Computed values

C54-TiSi2, ε_biax = +1% in the (001) plane by PBEsol => longest distance from Si to its first shell of neighbours 2.793 Å, strain normal to the (001) plane -0.235 %